Computed values

rev-vdW-DF2 run on TaNbAs2 (space group Pc, #7) finished: ΔHf = -0.62 eV per atom
DFT (PBEsol) run on Li3Ti3Ir3SnSi2 (space group Imm2), +2.25% biaxial strain in the (100) plane, other dimensions held finished: energy relative to the unstrained structure = 16.83 meV/atom, average in-plane stress (tensile positive) = 8.221 GPa
PBEsol+SOC run on Eu2Cu2SiGe (space group P-6m2), on the lattice of Ca2Cu2SiGe finished: net magnetization = 2.17 μ_B/atom
rev-vdW-DF2 run on ZrSnSe4 (space group P2/m) (remark: doubtful: it includes the strain energy of another functional's geometry) finished: alloy formation enthalpy from the R-3m parent compounds SnSe2 and ZrSe2 = 55.30 meV/atom
MACE-MPA-0+D3(BJ) (machine-learned potential) run on Cu2ZnCl4 (space group I-42m, #121) finished: lowest optical phonon frequency at Γ (imaginary shown as negative) = 57.82 cm^-1
DFT-LDA run on Ga5Al3P8 (space group R3m) (remark: doubtful: it includes the strain energy of another functional's geometry) finished: ΔHf = -0.48 eV per atom
DFT-LDA run on InAl4P4Sb (space group R3m, #160), +3% strain along [11-20], no Poisson relaxation finished: energy relative to the unstrained structure = 8.362 meV/atom, uniaxial normal stress (compression negative) = 3.868 GPa
DFT (PBEsol) run on Ag2In5Al (space group I4/mmm) finished: average volume per atom = 21.6 A^3/atom
PET-MAD-S 1.6 (machine-learned potential) run on VNbSiGe (space group Pmm2) finished: lowest optical phonon frequency at Γ (imaginary shown as negative) = 147.6 cm^-1
PBEsol+DMFT run on HfV2N3 (space group P-6m2, #187) finished: maximum PM-phase persistent d-shell moment = 0.126 Bohr magnetons, maximum equal-time d-shell moment = 1.696 Bohr magnetons, m*/m_band = 1.190
DFT (PBEsol) run on TaAu2 (space group P6_3/mmc, #194) finished: incompressibility = 209 GPa
PBEsol+D3(BJ) run on In2Ga2Te5Se (space group Cm, #8) (remark: doubtful: it includes the strain energy of another functional's geometry) finished: ΔHf = -0.24 eV per atom